r²SCAN+D3(BJ)-ATM run on orthorhombic SrB4O7 (Pmn21, #31), hydrogen-on-oxygen substitution (HO) (site 3 of 4), 1 of 28 replaced finished: total magnetization of the cell = 1 μB, max. atomic spin moment ms = 0.186 μB
r²SCAN run on wakefieldite (VYO4), barium-on-yttrium substitution (Ba(Y)), 1 of 6 replaced (remark: doubtful: the moment doesn't fit the electron count, so bands are partly filled on this k-mesh) finished: total magnetization of the cell = 0.519 μB, max. atomic spin moment ms = 0.054 μB
LDA run on orthorhombic HBiSe2O6 (Cmc21, #36), magnesium-on-bismuth substitution (MgBi), 1 of 4 replaced finished: total magnetization of the cell = 0.983 μB, max. atomic spin moment ms = 0.194 μB
r²SCAN+rVV10 run on rutile GeO2 (P42/mnm), Co substituting for Ge, 1 in 8 finished: total magnetization of the cell = 1 μB, max. atomic spin moment ms = 0.770 μB